Simulation summary

With DFT-PBEsol, we obtain for Zr2Zn3Sn3 (Pmmm, orthorhombic) a volume of 19.2 A^3/atom. With r2SCAN+SOC, we obtain for Ti10CuSb5 (C2, monoclinic) a mean density of states in a window of roughly ±0.4 eV centred on E_F of 0.844 states/eV per atom. With SOGGA, we obtain for the Pb(Al) defect in Ca2Pd4AlGe3 (P-4m2, tetragonal) (1 in 4) (remark: doubtful: it includes the strain energy of another functional's geometry) a ΔE_sub of 1.20 eV. With DFT-PBEsol, we obtain for the NbWMn4(10-10) surface (P-3m1, trigonal) (12.2 Å film) (remark: doubtful: the cells may be in different spin or electronic states, so their differences needn't come from the stated change) a WF of 4.37 eV.